First-principles data

beta-Si3N4 in P63/m, Mg on Si's site next to Si on N's site, charge -1, on the N site with 3 Si at 1.73 Å, atom: Mg with 4 N at 1.92 to 2.50 Å and 1 Si at 2.50 Å, part of the defect / PBEsol ΔSCF on r2SCAN geometries (remark: such values missed their lab check, which had only other elements; the frozen core may make Mg's shifts 10 to 20% too large) / core-level Mg 2p binding-energy shift (relative to Mg on Si's site at charge -2): 1.14 eV
α-aluminium oxide, pair made of a Si-on-Al substitution and a Mg-on-Al substitution, charge 0, atom: Mg with 6 O at 1.93 to 2.11 Å, part of the defect / r2SCAN ΔSCF (remark: such values missed their lab check, which had only other elements; the frozen core may make Mg's shifts 10 to 20% too large) / core-level Mg 2p binding-energy shift (relative to Mg on Al's site at charge -1): 0.55 eV / initial-state part of the Mg 2p shift (relative to Mg on Al's site at charge -1): 0.55 eV / final-state (screening) part of the Mg 2p shift (relative to Mg on Al's site at charge -1): 0.00 eV
zincblende gallium(III) arsenide in #216, pair made of an O-on-As substitution and a Mg-on-Ga substitution, charge 0, atom: Mg with 1 O at 2.00 Å and 3 As at 2.60 to 2.64 Å, part of the defect / HSE06 ΔSCF on r2SCAN geometries (remark: such values missed their lab check, which had only other elements; one k-point can split like atoms by about 0.3 eV; the frozen core may make Mg's shifts 10 to 20% too large) / core-level Mg 2p binding-energy shift (relative to Mg on Ga's site at charge -1): 1.11 eV
wurtzite AlN in P63mc, Mg on Al's site next to S on N's site, charge 0, atom: Mg with 4 N at 1.99 to 2.54 Å and 1 S at 2.34 Å, part of the defect / r2SCAN ΔSCF (remark: such values missed their lab check, which had only other elements; the frozen core may make Mg's shifts 10 to 20% too large) / core-level Mg 2p binding-energy shift (relative to Mg on Al's site at charge -1): 0.60 eV / initial-state part of the Mg 2p shift (relative to Mg on Al's site at charge -1): 0.70 eV / final-state (screening) part of the Mg 2p shift (relative to Mg on Al's site at charge -1): -0.10 eV
m-zirconium oxide, pair made of a Ta-on-Zr substitution and a Mg-on-Zr substitution, charge -1, atom: Mg with 7 O at 2.01 to 2.61 Å, part of the defect / PBEsol ΔSCF on r2SCAN geometries (remark: such values missed their lab check, which had only other elements; the frozen core may make Mg's shifts 10 to 20% too large) / core-level Mg 2p binding-energy shift (relative to Mg on Zr's site at charge -2): 0.14 eV
diamond (carbon), pair made of a substitutional S impurity and a substitutional Mg impurity, charge 0, atom: Mg with 9 C at 1.80 to 2.29 Å and 1 S at 2.15 Å, part of the defect / PBEsol ΔSCF on r2SCAN geometries (remark: such values missed their lab check, which had only other elements; one k-point can split like atoms by about 0.3 eV; the frozen core may make Mg's shifts 10 to 20% too large) / core-level Mg 2p binding-energy shift (relative to Mg on C's site at charge -2): 3.52 eV